First-principles data

amorphous InGaZnO4, reaction Zn-O + HBr → Zn-Br + H-O of one molecule with one Zn-O bond, at one 1.98 Å bond picked as typical, with the attacked Zn bonded to 4 O, and the leaving O to 3 Zn and 1 In at angles of 86°, 109° and 114° to the bond, before the molecule comes; r2SCAN+rVV10 (remark: a learned potential made the glass); Bader atomic charge Q of the attacked zinc centre: 1.28 e; leaving O Bader charge: -1.26 e
amorphous Zn2SiO4, reaction Zn-O + NH3 → Zn-NH2 + H-O of one molecule with one Zn-O bond, at one 2.01 Å bond picked for a low transition state and for a low product, with the attacked Zn bonded to 4 O, and the leaving O to 1 Si and 2 Zn at angles of 94° and 143° to the bond, in the product; r2SCAN+rVV10 (remark: a learned potential made the glass; other bonds change too); Bader atomic charge Q of the attacked zinc centre: 1.26 e; leaving O Bader charge: -1.46 e; Bader charge q of the N from the incoming molecule: -1.31 e; net atomic charge of the transferred H from Bader analysis: 0.67 e